β-Ga2O3 (space group C2/m) doped with 9.5×10²⁰ cm⁻³ Ce substituting for 2.5% of the Ga, periodic array of neutral dopants, site beside 6 O, at the undoped r2SCAN lattice, no spin-orbit coupling by LAK on r2SCAN geometries (remark: not checked against measurements; dopant states pin the Fermi level, so the carrier count is an estimate) => mean energy of the third-lowest majority-spin Ce f level in the conduction band (above the valence band edge) 5.93 eV, bottom of the third-lowest majority-spin Ce f level in the conduction band (above the valence band edge) 5.83 eV, top of the third-lowest majority-spin Ce f level in the conduction band (above the valence band edge) 6.03 eV, filling of the third-lowest majority-spin Ce f level in the conduction band 0.0 %, share on Ce of the third-lowest majority-spin Ce f level in the conduction band 89 %